{"compound": "a-InGaZnO4 functionalized with OH at 6.9 groups/nm²", "system": "surface Ga atom (bonded to 3 O, and to O of the adsorbate; 1.2 Å below the adsorbate-free surface's top heavy atom) beside reacted MeOH (split into CH3O (on Ga) and H (on O)), 0.86 nm⁻² coverage", "method": "r²SCAN ΔSCF on r²SCAN+rVV10 geometries", "remark": "its lab check passed, but had no case like this; one small patch, and a learned potential made the glass; the surface is metastable, as it has a lower form; its calibration, in a metal, may not carry over; other products may be lower", "gallium 2p3/2 ionisation energy referred to the adsorbate-free surface's vacuum level after calibration against a single measured line [eV]": 1122.08}
{"compound": "clean GaN(10-10)", "system": "surface Ga atom (bonded to 3 N, and to O of the adsorbate; level with the adsorbate-free surface's top heavy atom; Ga-N 1.90 to 1.93 Å, Ga-adsorbate O 1.87 Å) beside reacted acetylacetone (enol) (split into C5H7O2 (on Ga) and H (on N)), 1.01 nm⁻² coverage", "method": "PBEsol ΔSCF on r²SCAN+rVV10 geometries", "remark": "its lab check passed, but had no case like this; its calibration, in a metal, may not carry over; other products may be lower", "gallium 2p3/2 ionisation energy referred to the adsorbate-free surface's vacuum level after calibration against a single measured line [eV]": 1122.14}
{"compound": "bare GaAs(110)", "system": "surface Ga atom (bonded to 3 As, and to O of the adsorbate; 0.5 Å below the adsorbate-free surface's top heavy atom; one of 2 alike) beside reacted O3 (split into O2 (on As and Ga) and O (on Ga)), coverage 0.74 per nm²", "method": "PBEsol ΔSCF on r²SCAN+rVV10 geometries", "remark": "its lab check passed, but had no case like this; its calibration, in a metal, may not carry over; other products may be lower", "gallium 2p3/2 ionisation energy referred to the adsorbate-free surface's vacuum level after calibration against a single measured line [eV]": 1121.82}